Task: estimate the r²SCAN+rVV10 result for a (11-20) slab of FePt2Au (space group R-3m) (film 5.5 angstroms in thickness).
Answer: density of states within about 0.2 eV of the Fermi level 0.621 states/eV per atom, spin polarisation near the Fermi level -51.10 % and largest spin moment on one atom 3.428 μB

Q: What does DFT (LDA) give for a (110) slab of YScPt2 (space group Fm-3m) (film 9.5 angstroms in thickness)?
A: The density of states within about 0.2 eV of the Fermi level is 0.625 states/eV per atom.

Task: estimate the DFT-PBEsol result for a (100) slab of MgCu2Zn4 (space group I4/mmm) (film 9.5 angstroms in thickness) (remark: doubtful).
Answer: density of states within about 0.2 eV of the Fermi level 0.252 states/eV per atom

Q: What does DFT (r2SCAN) give for Fe4PtPd2Ni3 (space group P4mm)?
A: The density of states within about 0.2 eV of the Fermi level is 0.754 states/eV per atom, the spin polarisation near the Fermi level is -58.59 % and the largest spin moment on one atom is 3.200 μB.

Task: estimate the hybrid DFT (HSE06) result for a (110) slab of Mg4La2NiAu (space group Amm2) (film 9.7 angstroms in thickness).
Answer: density of states within about 0.2 eV of the Fermi level 0.572 states/eV per atom

Q: What does SOGGA give for the (0001) surface of Fe4Ni (space group R-3m) (10.0 Å film)?
A: The density of states within about 0.2 eV of the Fermi level is 1.310 states/eV per atom, the spin polarisation near the Fermi level is -73.42 % and the largest spin moment on one atom is 2.694 μB.

Q: What does r²SCAN+D3(BJ) give for Hf5In3 (space group P4/mmm)?
A: The density of states within about 0.2 eV of the Fermi level is 0.775 states/eV per atom.

Task: estimate the DFT (LDA) result for the (11-20) surface of ZrNiGe (space group P63mc) (8.1 Å film).
Answer: density of states within about 0.2 eV of the Fermi level 0.600 states/eV per atom